At the a learned potential, on a structure that the potential relaxed and DFT didn't level, Li6NiZn2Si3 (No. 156) shows a volume by a learned potential, on a structure that it relaxed and DFT didn't of 12.80 Å³ per atom, a formation energy by a learned potential, on a structure that it relaxed and DFT didn't of -0.292 eV per atom and an energy above rivals by a learned potential, on a structure that it relaxed and DFT didn't of 26 meV per atom.
According to a learned potential, on a structure that the potential relaxed and DFT didn't, Ba2Nb2O7 (Cmc21) has a volume by a learned potential, on a structure that it relaxed and DFT didn't of 14.45 Å³ per atom, a formation energy by a learned potential, on a structure that it relaxed and DFT didn't of -3.202 eV per atom and an energy above rivals by a learned potential, on a structure that it relaxed and DFT didn't of 14 meV per atom.